DFT results

Q: What does DFT (PBEsol) give for ZnSiO3 (zinc metasilicate) (R3c)?
A: The hole conductivity effective mass (directional harmonic mean) is 1.989 m_e, the Voigt–Reuss–Hill shear modulus is 145.7 GPa, the E_VRH is 365.6 GPa, the second-order elastic constant C11 is 510.6 GPa, the second-order elastic constant C12 is 190.4 GPa and the second-order elastic constant C13 is 123.3 GPa.

Task: estimate the HSE06 hybrid DFT result for Ir2Sn2SeS (P-1) (4 + 4 superlattice).
Answer: hole conductivity effective mass (directional harmonic mean) 0.337 m_e

Q: What does MS0 give for ordered Si0.5Ge0.5O2 (P222_1) ((4+4) SL)?
A: The hole conductivity effective mass (directional harmonic mean) is 4.314 m_e.

Q: What does DFT-LDA give for Cd2Cs2LaS6Sc (C2/m) ((1+1) SL)?
A: The hole conductivity effective mass (directional harmonic mean) is 0.888 m_e.

Q: What does DFT (PBEsol) give for AuLiS (Cmcm)?
A: The hole conductivity effective mass (directional harmonic mean) is 0.433 m_e.

Task: estimate the rev-vdW-DF2 result for CaTlSeBr (R3m).
Answer: hole conductivity effective mass (directional harmonic mean) 0.525 m_e

Task: estimate the DFT-LDA result for BiGeInSe (P3m1) (remark: doubtful: the gap is so narrow that the bands may be inverted).
Answer: hole conductivity effective mass (directional harmonic mean) 0.196 m_e

Q: What does mBJ give for ZnGa2Se4 (zinc gallium selenide) (P-42m) (remark: doubtful)?
A: The hole conductivity effective mass (directional harmonic mean) is 0.518 m_e.

Task: estimate the r2SCAN+D4 result for 2H-aluminum nitride.
Answer: hole conductivity effective mass (directional harmonic mean) 0.709 m_e

Q: What does HSE06 hybrid DFT give for ordered LiLuPdSi0.5Ge0.5 (R3m) ((2+2) SL)?
A: The hole conductivity effective mass (directional harmonic mean) is 0.191 m_e.

Q: What does r2SCAN meta-GGA give for BaCsSb (P6_3/mmc)?
A: The hole conductivity effective mass (directional harmonic mean) is 0.192 m_e, the Voigt–Reuss–Hill shear modulus is 15.46 GPa, the E_VRH is 37.80 GPa, the second-order elastic constant C11 is 44.60 GPa, the second-order elastic constant C12 is 17.86 GPa and the second-order elastic constant C13 is 11.60 GPa.

Q: What does r2SCAN+D3(BJ) give for ordered Mo0.75W0.25TeSe (Pm)?
A: The hole conductivity effective mass (directional harmonic mean) is 1.159 m_e.

Task: estimate the HSE06 hybrid DFT result for RbKCu2C4 (P-4m2) (1 + 1 superlattice) (remark: doubtful).
Answer: hole conductivity effective mass (directional harmonic mean) 1.250 m_e

Task: estimate the revTPSS result for BrClILa (P-1) ((2+2) SL).
Answer: hole conductivity effective mass (directional harmonic mean) 1.261 m_e

Task: estimate the mBJ result for Be4CoAl (F-43m).
Answer: hole conductivity effective mass (directional harmonic mean) 0.315 m_e and median optical transition energy E_med 2.165 eV

Q: What does DFT (PBEsol) give for Cs2BaSrSb2 (Pmma) (2 + 2 superlattice)?
A: The hole conductivity effective mass (directional harmonic mean) is 1.157 m_e.

Task: estimate the DFT (PBEsol) result for delafossite copper indium oxide (remark: doubtful).
Answer: hole conductivity effective mass (directional harmonic mean) 3.083 m_e

Q: What does vdW-DF-C09 give for ordered Si0.5Ge0.5S2 (P2_1)?
A: The hole conductivity effective mass (directional harmonic mean) is 1.667 m_e.

Task: estimate the MS2 result for Cd4HgMgSe4Te2 (Pmn2_1) ((2+2) SL).
Answer: hole conductivity effective mass (directional harmonic mean) 0.203 m_e

Task: estimate the r2SCAN meta-GGA result for wolframite-type magnesium molybdate (remark: doubtful).
Answer: hole conductivity effective mass (directional harmonic mean) 2.947 m_e

Task: estimate the r2SCAN meta-GGA result for Au2KP (I-42d).
Answer: hole conductivity effective mass (directional harmonic mean) 0.311 m_e

Task: estimate the DFT-LDA result for InKO2 (P6_3/mmc) (remark: doubtful).
Answer: hole conductivity effective mass (directional harmonic mean) 1.611 m_e

Q: What does DFT (PBEsol) give for ordered Sr0.5Ca0.5MoO4 (P-1) ((2+2) SL)?
A: The hole conductivity effective mass (directional harmonic mean) is 2.332 m_e.

Q: What does DFT (PBEsol) give for ordered Sc0.5In0.5N (P-4m2) ((1+1) SL)?
A: The hole conductivity effective mass (directional harmonic mean) is 1.111 m_e, the Voigt–Reuss–Hill shear modulus is 44.19 GPa, the E_VRH is 120.0 GPa, the Poisson's ratio (Hill) is 0.358, the longitudinal sound speed in the polycrystalline material is 6.170 km s⁻¹ and the isotropic aggregate VS is 2.901 km s⁻¹.

Q: What does DFT (PBEsol) give for Zn2Ga2O5 (R3m)?
A: The hole conductivity effective mass (directional harmonic mean) is 1.160 m_e.

Q: What does HSE06 hybrid DFT give for SrCaMgH6 (P3m1) (1 + 1 superlattice)?
A: The hole conductivity effective mass (directional harmonic mean) is 0.470 m_e.

Q: What does r2SCAN+rVV10 give for Na4SiGeO6 (Cm) (1 + 1 superlattice)?
A: The hole conductivity effective mass (directional harmonic mean) is 3.764 m_e.

Q: What does rMS-RPBEl give for BiCs2SbTe4 (Pm) ((1+1) SL) (remark: doubtful)?
A: The hole conductivity effective mass (directional harmonic mean) is 1.369 m_e.

Q: What does DFT (PBEsol) give for ReSSe (F-43m)?
A: The hole conductivity effective mass (directional harmonic mean) is 0.522 m_e.

Q: What does r2SCAN meta-GGA give for orthorhombic potassium niobate (remark: doubtful)?
A: The hole conductivity effective mass (directional harmonic mean) is 1.615 m_e.

Q: What does DFT (PBEsol) give for Rb2AgAuC4 (P-4m2) (2 + 2 superlattice)?
A: The hole conductivity effective mass (directional harmonic mean) is 0.778 m_e.

Experiment gives InP (F-43m) a hole mass of 0.4 m_e (298 K).
Q: What does DFT (PBEsol) give for InP (indium phosphide) (P4_2/mnm)?
A: The hole conductivity effective mass (directional harmonic mean) is 0.171 m_e.